Ti substituting for Nb in NbCuIn2 (P4/mmm) (1 in 8) was studied in DFT-PBEsol, where its ΔE_sub equals -0.62 eV.
Br substituting for Se (site 4 of 6) in BiSb3Se6 (P21/m) (1 in 24) was studied in DFT (r2SCAN), where its lattice parameter a equals 11.97 Å, its cell length b equals 4.110 Å, its cell parameter along the c axis equals 12.68 Å, its mean nearest-neighbor distance d_NN of the dopant site equals 3.069 Å and its relative change in volume per atom equals 1.341 %.
Pt₄Y₂GeSi₃ (#115) was studied in LAK, where its DOS near E_F (about ±0.4 eV) equals 0.435 states/eV per atom.
Pt₂RhMg₃ (101̄0) (#164) (7.6 Å slab) was studied in optPBE-vdW, where its DOS near E_F (about ±0.2 eV) equals 0.468 states/eV per atom.
Al₂Co₃Si (#123) was studied in MACE-MPA-0 (machine-learned potential), where its cell volume per atom equals 11.2 Å^3/atom.
Pd2SeS3 (Pc) was studied in r²SCAN+rVV10, where its mean interlayer distance equals 7.619 Å.
Within hybrid DFT (HSE06), the neutral C interstitial (Cᵢ) in Cu₇Ir (#225) (32-atom supercell, Cu-rich conditions) (remark: doubtful: it includes the strain energy of another functional's geometry) is found to have a formation energy E_f of 1.66 eV.
Fe₂NbTi₃ (110) (#123) (10.4 Å slab) was studied in DFT (LDA) (remark: doubtful: it includes the strain energy of another functional's geometry), where its E_surf equals 2.51 J m-2.